Calculated properties

PdSn4 [Ccce], r2SCAN structure, axes c < a < b by r2SCAN + Boltzmann transport with a constant mean free path (remark: this method missed its lab check; the mean Hall coefficient's sign depends on the scattering that is assumed; the bands' parts of the mean Hall coefficient nearly cancel, so unequal scattering could change even its sign) => low-field Hall coefficient R_0 for H ∥ a at T = 295 K -3.25 ×10⁻¹⁰ m³/C, ordinary Hall coefficient R_0 at 295 K in a weak field parallel to b (negative for electron-like carriers) 1.83 ×10⁻¹⁰ m³/C, normal Hall coefficient at 295 K in a weak magnetic field parallel to c (negative for n-type conduction) -1.51 ×10⁻¹⁰ m³/C, ordinary R_H at 295 K (low-field limit, directional average, negative if electron-like) -0.977 ×10⁻¹⁰ m³/C
I/Ag(111) with 3.5 I atoms nm⁻² adsorbed on the originally clean surface, removal of one surface atom as AgI(g), surface area of 0.86 nm² per cell by r2SCAN+rVV10 (remark: not checked against measurements; an upper bound) => energy required for removal at the least strongly held site found, any ligands being taken from the surface 3.93 eV
reaction Ru(acac)2(CO)* → Ru(acac)2* + CO* on Al-terminated RuAl(100), acac: acetylacetonate by harmonic transition-state theory on RPBE//rev-vdW-DF2 (remark: the saddle has no imaginary mode on a rigid slab) => log₁₀ of the forward rate constant k_f (s⁻¹) at 200 °C -7.0, log₁₀ of the forward rate constant k_f (s⁻¹) at 300 °C -3.6, log₁₀ of the forward rate constant k_f (s⁻¹) at 400 °C -1.2, log10 of the site-normalized backward rate constant in s⁻¹ at unit coverages, 300 °C 2.8
pristine Ru(0001), reaction [C6H5N]H* + HfCpCl3 → [C6H5N]Hf(C5H5)Cl2* + HCl (HfCpCl3 = trichloro(cyclopentadienyl)hafnium) at a full inhibitor layer of aniline (bound by aniline → C6H6N* + ½ H2; 1.9 per nm²), 10 Pa gas pressure, 1.57 nm² cell by transition-state theory on optB88-vdW//r2SCAN+rVV10 (remark: not checked against measurements; a higher saddle may lie on the way; from a constrained structure, not a true saddle; other bonds change too; the true top may be higher; with estimated vibrations) => log10 of the net rate per site in s⁻¹ at 150 °C, ignoring competing reactions -7.7, log10 of the net rate per site in s⁻¹ at 250 °C, ignoring competing reactions -3.7, log10 of the net rate per site in s⁻¹ at 350 °C, ignoring competing reactions -1.0
pristine W(110), reaction MoCl5 → MoCl4* + Cl* at a full inhibitor layer of benzotriazole (bound by benzotriazole → C6H5N3*; 2.0 per nm²), A = 1.48 nm² per cell by optB88-vdW//r2SCAN+rVV10 (remark: not checked against measurements; an unconfirmed saddle; the inhibitors move aside, over an unknown barrier) => transition-state level, with the zero of energy at the separated reactants -4.71 eV, inhibitor-induced shift in transition-state energy (inhibited minus uninhibited surface, each at its best site) 1.28 eV
AgCl (100) surface, reaction Ag(NH3)* + NH3(g) → Ag(NH3)2* at a top Ag atom (originally bonded to 4 Cl), surface area of 1.81 nm² per cell by ωB97M-V//r2SCAN+rVV10 (remark: not checked against measurements; a state is an ion pair, not a neutral adsorbed molecule; a state may be metastable; the whole slab distorted, so it may not be the real surface) => ligand-uptake reaction energy -0.55 eV
the gas-phase dissociative ionization e⁻ + FeI(CO) → FeI⁺ + CO + 2 e⁻ by B2GP-PLYP-D3(BJ)//ωB97X-D3(BJ) (remark: not checked against measurements) => E_th (thermochemical, 0 K) 9.63 eV
pyridine adsorbed on hydroxylated monoclinic ZrO2(-111), with 4.5 bridging OH per nm², molecular adsorption, coverage 0.75 nm⁻² by r2SCAN+rVV10 => shortest bond length between an N atom of the adsorbate and an Zr atom of the surface 2.50 Å